{"compound": "gaseous TiCl4(py)⁻", "system": "doublet, anion of: tetrachloro(pyridine)titanium", "method": "ωB97X-D3(BJ)", "Ti-Cl distance (center to ligand) [Å]": 2.320, "Ti-N distance [Å]": 2.357, "smallest Cl-Ti-Cl angle [degrees]": 95, "largest Cl-Ti-Cl angle [degrees]": 123, "smallest Cl-Ti-N angle [degrees]": 80, "largest Cl-Ti-N angle [degrees]": 175}
{"compound": "gas-phase ligand exchange TiHCpCl2 + SiH4 → TiH2CpCl + SiH3Cl", "method": "ωB97X-D3(BJ)", "Ti-Cl distance (reacting bond in the first reactant) [Å]": 2.21, "Ti-Cl Mayer bond order (reacting bond in the first reactant)": 1.11, "Hirshfeld charge on the Ti in the first reactant [e]": 0.33, "Si-H distance (reacting bond in the second reactant) [Å]": 1.48, "Si-H Mayer bond order (reacting bond in the second reactant)": 0.96, "Hirshfeld charge on the Si in the second reactant [e]": 0.29}